First-principles data

With r²SCAN+SOC, we obtain for IrRu (P-3m1) an electronic DOS in a window of about ±0.2 eV centered on the Fermi energy of 0.949 states/eV per atom.
With HSE06, we obtain for a 2D sheet of Ge2Bi2Se5 an E_vac − E_CBM of 4.80 eV.